Simulation summary

Q: What does transition-state theory on rev-vdW-DF2//r2SCAN+rVV10 (no better than guessing on published processes) give for the initial uptake of MoCl5 with no inhibitor on clean Mo(110) vs. a-Si$_3$N$_4$ bearing 4.3 NH$_2$/nm² and 4.3 NH/nm² (precursor pressure of 10 Pa) (remark: this method missed its lab check on sticking probabilities; first steps on ideal surfaces, not a film's selectivity; one patch of a glass that a learned potential made; the limits are for a further step that takes 1 s or no time; the slab has a lower form; this approach missed its lab check on selectivity; uptake on Mo(110) may be too high; uptake on Si3N4 may be too high)?
A: The lower estimate of log10 of the relative uptake rate, Mo(110) vs. Si$_3$N$_4$, at T = 550 °C is 0.4 and the upper estimate of log10 of the uptake rate on Mo(110) relative to Si$_3$N$_4$ at 550 °C is 1.4.